First-principles data

We ran r²SCAN0 on YAG (Y3Al5O12) (space group Ia-3d) (on the r2SCAN structure) and found that its theoretical minimum direct band gap is 7.37 eV. Experimentally, it has a band gap of 6.6 eV (garnet).
When GdAg2 intermetallic (space group I4/mmm, #139) (with r2SCAN cell and atomic positions) is calculated with RPA, the E_form is -0.28 eV per atom.
We ran HSE on Ba3MgSb2O9 (space group P63/mmc) and found that its ε_∞ is 3.55.
When rutile CrO2 (space group P42/mnm) is calculated with r²SCAN+D4, the E_form is -2.25 eV per atom. When it is measured, the formation enthalpy is -590 kJ/mol (298 K).
When Heusler Rh2MnGe is calculated with r²SCAN, the E_form is -0.57 eV per atom.
When xenotime TmPO4 is calculated with r²SCAN+D4, the a-axis lattice constant is 6.782 Å and the cell parameter along the c axis is 5.938 Å. Experimentally, TmPO4 (I41/amd) has a = 6.848, c = 5.994 Å (zircon).
We ran r²SCAN0 on beta-K2SO4 and found that its C33 is 62.0 GPa, its C44 is 13.6 GPa and its C66 is 20.9 GPa.
When Fe2CoGa intermetallic (space group F-43m, #216) is calculated with vdW-DF3-opt2, the E_form is -0.14 eV per atom.